First-principles data

formula & system & method & min. Mo-Mo bond distance [Å] & longest Mo–Mo bond length [Å] & surface–adsorbate Mo–O bond length [Å] & surface–adsorbate Mo–N bond length [Å] \\
\hline
clean Mo(110) & surface Mo atom (bonded to 10 Mo, and to O and N of the adsorbate; 0.1 Å above the adsorbate-free surface's top heavy atom) beside intact adsorbed Co(CO)3(NO), areal coverage of 0.89 per square nanometer & r2SCAN+rVV10 & 2.64 & 3.16 & 2.06 & 2.10 \\